First-principles data

Q: What does vdW-DF2 give for TaCl5 adsorbed on clean cubic TaN(100) (distorted) (intact molecule, surface coverage 0.65 nm^-2) (remark: the thin slab distorts; the surface is metastable, as it has a lower form)?
A: The d(Ta_ads–Ta_surf), shortest is 2.90 Å.

Task: estimate the rev-vdW-DF2 result for Ta(N(CH3)2)2(ads) on Al3Ta(110) (Al termination).
Answer: shortest Ta_ads–Ta_surf distance 2.63 Å, minimum bond length from adsorbed-species tantalum to surface aluminum 2.80 Å, minimum bond length from adsorbed-species nitrogen to surface aluminum 2.06 Å, Ta-N bond length of the adsorbed species 2.15 Å and C-N bond length of the adsorbed species 1.48 Å